Calculated properties

When interstitial-type C defect near the boundary of non-crystalline Al2O3 on non-crystalline InGaZn4O7 (2.0 Å into the amorphous Al2O3 from interface 2, bonded to 1 Al + 2 O at charge +2, bonded to 2 Al + 1 O at charge 0) is calculated with HSE06 (remark: one site in one model), the net spin moment (charge state +2) is 0.00 μB, the length of the C atom's shortest bond, to O (charge state +2) is 1.213 Å and the intrinsic atomic orbital (IAO) charge of the C atom (charge state +2) is 0.33 e.